Calculated properties

Formula & System & Theory & Remark & Initial-state Zn 1s binding-energy shift (relative to its element's mean in the defect-free film) [eV] & Initial-state Zn 1s binding-energy shift (relative to the same atom without the defect) [eV] \\
\hline
amorphous-phase InGaZnO4 & Zn atom (bonded to 5 O; to 6 O without the defect; 3.25 Å from the defect) at interstitial H (charge +1; as a hydroxyl; nearest metals Ga at 2.4 Å, In at 2.6 Å, Ga at 2.8 Å, Ga at 2.9 Å and Zn at 3.0 Å) & r2SCAN & not checked against measurements; a learned potential made the glass; includes a lasting rearrangement of the glass; without the cell's charged background, about 0.2 eV higher per unit of positive charge; with the core hole its sign may differ & 0.00 & 0.49 \\